Simulation summary

freestanding polar orthorhombic (Pmn2_1) HfO2 (011) slab with 5 cation layers, indexed on a 3.4 × 5.1 × 3.8 Å cell, with 1 × (OH⁻ added on the positive face and H⁺ added on the negative face) per 43 Å² cell, faces named by its polarization as cut
functional: PBEsol on r2SCAN+rVV10 geometries
remark: not checked against measurements
energy of the parent bulk crystal relative to the bulk monoclinic (P21/c) phase: 115.1 meV per cation